crystal; symmetry; system; theory; nearest-neighbour V–S distance, charge state 0 [angstrom]; displacement of V from the lattice site in charge state 0 [angstrom]; nearest-neighbour V–S distance, charge state -1 [angstrom]; displacement of V from the lattice site in charge state -1 [angstrom]
2H-tungsten disulfide; P6₃/mmc, no. 194; vanadium at the W position; DD-RSH-CAM; 2.34; 0.00; 2.33; 0.00